compound, system, method, remark, "E_th (thermochemical, 0 K) [eV]"
"dissociative (e,2e) reaction of gas-phase SnH yielding Sn⁺ and atomic H", -, r2SCAN-D4//ωB97X-D3(BJ), not checked against measurements, 9.78
dissociative ionization of gaseous CF3CHFCHF2 by electron impact to give CHF2CHF + CF3⁺ + 2 e⁻, "parent molecule: 1,1,1,2,3,3-hexafluoropropane", r2SCAN-D4//ωB97X-D3(BJ), -, 12.78
the gas-phase ion-pair formation e⁻ + Ge(NH2) → Ge⁺ + NH2⁻ + e⁻, -, B2GP-PLYP-D3(BJ)//ωB97X-D3(BJ), not checked against measurements, 10.71
gas-phase dissociative electron attachment e⁻ + TeH(NEtMe) → Te(NEtMe)⁻ + H, -, PBE0-D3(BJ)//ωB97X-D3(BJ), not checked against measurements, 0.85
gas-phase dissociative ionization e⁻ + GaMe2(dmae) → GaMe2⁺ + dmae + 2 e⁻, dmae: 2-dimethylaminoethoxo, ωB97M-V//ωB97X-D3(BJ), not checked against measurements, 10.60
"gas-phase electron–CF3O collision process yielding the COF2⁺ fragment ion, a neutral F atom and 2 free electrons", parent molecule: trifluoromethoxy radical, CCSD(T)//ωB97X-D3(BJ), not checked against measurements, 13.95
the gas-phase ion-pair formation e⁻ + SiF3(NHtBu) → SiF2(NHtBu)⁺ + F⁻ + e⁻, -, B2GP-PLYP-D3(BJ)//ωB97X-D3(BJ), not checked against measurements, 10.59
gas-phase dissociative ionization e⁻ + Hdmap → dmap⁺ (rearranged) + H + 2 e⁻, "parent molecule: 1-dimethylamino-2-propanol, dmap: 1-dimethylamino-2-propoxyl radical", CCSD(T)//ωB97X-D3(BJ), -, 9.21